Simulation summary

gallium zinc oxide (amorphous, 1 Ga per 1 Zn), O atom (of those within 4 Å) whose 1s level changes most at an O vacancy holding two H (charge 0)
functional: HSE06 on r2SCAN geometries
remark: such values missed their lab check; a learned potential made the glass; some sites include a lasting rearrangement of the glass
size of the quadrupole coupling C_Q of ¹⁷O (mean over 8 sites): 4.95 MHz
size of the quadrupole coupling C_Q of ¹⁷O (lowest of 8 sites): 2.57 MHz
size of the quadrupole coupling C_Q of ¹⁷O (highest of 8 sites): 5.72 MHz
scatter (1σ) of the size of the quadrupole coupling C_Q of ¹⁷O (over 8 sites): 1.10 MHz

amorphous In-Ga oxide (In:Ga = 1:5), hydroxyl's O at an O vacancy holding two H (charge +2)
functional: r2SCAN
remark: such values missed their lab check; a learned potential made the glass; some sites include a lasting rearrangement of the glass
size of the quadrupole coupling C_Q of ¹⁷O (mean over 9 sites): 5.90 MHz
size of the quadrupole coupling C_Q of ¹⁷O (lowest of 9 sites): 4.08 MHz
size of the quadrupole coupling C_Q of ¹⁷O (highest of 9 sites): 7.30 MHz
scatter (1σ) of the size of the quadrupole coupling C_Q of ¹⁷O (over 9 sites): 1.07 MHz

low-density non-crystalline InGaZnO4 (mass density 4.75 g/cm³), O atom (of those within 4 Å) whose 1s level changes most at an O vacancy holding one H (charge -1; with two electrons trapped on metals)
functional: r2SCAN
remark: such values missed their lab check; a learned potential made the glass; most sites may ionize in a larger cell; some sites aren't minima in HSE06; some sites include a lasting rearrangement of the glass; most sites are probably less stable than at charge +1
size of the quadrupole coupling C_Q of ¹⁷O (mean over the 3 sites where it's bonded to 2 In, 1 Ga and 1 Zn): 2.53 MHz